Computed values

| Compound | Method | Remark | Energy change of the surface reaction, each species adsorbed on its own [eV] |
|---|---|---|---|
| surface reaction Al(C₂H₅)F₂_ads → AlF₂_ads + C₂H₅_ads at the Al/Rh-terminated (110) surface of RhAl | optB88-vdW//rev-vdW-DF2 | this method puts whole depositions too far uphill | 0.22 |
| dissociation of adsorbed CH₂C into adsorbed CHC and H on the Co/Si-terminated CoSi(100) surface | rev-vdW-DF2 | not checked against measurements | 0.65 |